Calculated properties

- InGaZnO4 in a low-density amorphous state at 4.75 g/cm³, O atom (bonded to 2 In and 1 Ga; 3.45 Å from the defect) at an O vacancy (charge +2; the missing O was bonded to 3 In; nearest metals In at 2.2 Å, In at 2.3 Å, In at 2.6 Å, Ga at 3.3 Å and Zn at 3.7 Å): HSE06 on r2SCAN geometries (remark: such values missed their lab check; a learned potential made the glass; includes a lasting rearrangement of the glass) ¹⁷O quadrupole coupling C_Q (eQV_zz/h) 4.16 MHz